{"compound": "infinite-layer FeCaO2", "space_group": "#123", "method": "revPBE", "density of states within about 0.4 eV of the Fermi energy [states/eV per atom]": 0.431, "spin polarization near EF [%]": -56.98, "largest single-site spin moment (m_max) [μB]": 2.666}
{"compound": "trigonal InCuCo", "space_group": "#156", "method": "PBE", "magnetization M [μB/atom]": 0.48}
{"compound": "WSeTe", "system": "two-dimensional (2D) nanosheet", "method": "r2SCAN+rVV10", "remark": "doubtful", "conduction band minimum below the vacuum level [eV]": 3.94}
{"compound": "tetragonal In2AgCuS4", "space_group": "#115", "system": "SL with (m, n) = (1, 1)", "method": "MACE-MPA-0+D3(BJ) (machine-learned potential)", "Hill-averaged shear modulus GH [GPa]": 17.48, "E_VRH [GPa]": 48.07, "stiffness matrix element C11 [GPa]": 100.6, "stiffness matrix element C12 [GPa]": 34.93, "stiffness matrix element C13 [GPa]": 56.59, "stiffness matrix element C33 [GPa]": 79.30}
{"compound": "tetragonal PtNiPdFe", "space_group": "#123", "system": "SL with (m, n) = (1, 1)", "method": "r2SCAN", "magnetization M [μB/atom]": 1.22}
{"compound": "LiCuClBr", "space_group": "Pm", "system": "2 + 2 superlattice", "method": "rSCAN", "calculated band gap [eV]": 1.72}
{"compound": "ScInN2", "space_group": "P3m1", "system": "1 + 1 superlattice", "method": "PET-OMAD-S (machine-learned potential)", "K0 [GPa]": 140}
{"compound": "tetragonal ordered Zn0.5Cd0.5S0.5Te0.25Se0.25", "space_group": "#113", "system": "SL with (m, n) = (2, 2)", "method": "PBEsol", "CBM effective mass [m_e]": 0.09}
{"compound": "HfVRe", "space_group": "Imma", "method": "PBE", "density of states within about 0.4 eV of the Fermi energy [states/eV per atom]": 0.584}
{"compound": "ordered In0.5Ga0.5S", "system": "two-dimensional (2D) nanosheet, 2L, parallel orientation, S eclipsing S", "method": "PBE+D3(BJ)", "remark": "doubtful", "valence band maximum below the vacuum level [eV]": 5.79}
{"compound": "CoCuAs4", "space_group": "P-1", "method": "PBE", "density of states within about 0.4 eV of the Fermi energy [states/eV per atom]": 0.338}
{"compound": "hexagonal AgLiF2", "space_group": "#194", "method": "PBEsol", "volume per atom [Å3/atom]": 10.7}